Q: What does r2SCAN+rVV10 give for tetragonal OPb4Se3 in P4/nmm?
A: The density is 8.18 g/cm³, the energy above competing phases is 55 meV/atom and the cohesive energy is 3.69 eV/atom.

Q: What does DFT (r2SCAN) give for Ba2AuPF2 in P63/mmc?
A: The net magnetic moment is 0.0 μB per atom.

Q: What does r2SCAN+rVV10 give for orthorhombic As3LiPt3Zr2 in Imm2?
A: The theoretical band gap is 0.0 eV.

Task: estimate the r2SCAN+rVV10 result for hexagonal Ba2LiSbTe in P-6m2.
Answer: static dielectric constant 14

Q: What does DFT (r2SCAN) give for pyrochlore lanthanum dititanate?
A: The net magnetic moment is 0.0 μB per atom.

Q: What does DFT (r2SCAN) give for orthorhombic AsCsMoO6 in Fddd?
A: The volume is 17 Å³ per atom.

Q: What does DFT-PBEsol give for tetragonal SbSn2Te in P4/mmm (wavelength: 633, thickness: 10)?
A: The least plasma energy over polarisations is 6.19 eV, the reflectance at 633 nm is 79 %, the plasmonic quality −ε1/ε2 at 633 nm is 0.97, the lightness L* is 92, the redness a* is -1 and the yellowness b* is -1.

Task: estimate the DFT-PBEsol result for orthorhombic Al3Ga2Pt3Si in Imm2.
Answer: density 9.13 g/cm³ and states at Fermi level 0.38 per eV per atom

Q: What does DFT (r2SCAN) give for GaAsH2Br2 in C2221?
A: The net magnetic moment is 0.0 μB per atom.

Task: estimate the rev-vdW-DF2 result for Ga2AsSeCl in Pmn21.
Answer: volume 25 Å³ per atom

Q: What does derived from perturbation theory for the dielectric response (r2SCAN) give for CsHfIO6 in Imma?
A: The largest principal refractive index is 1.99 and the largest principal Born charge of Hf is 7.22 e.

Q: What does DFT (r2SCAN) give for hexagonal Hg2Tm in P6/mmm?
A: The formation energy is -0.4 eV per atom.